First-principles data

crystal  space group  functional  remark  highest phonon wavenumber at q = 0 (without LO–TO splitting) [cm-1]
Mn₃FePt₂  P4/mmm, No. 123  MACE-MPA-0 (machine-learned potential)  without LO-TO splitting  232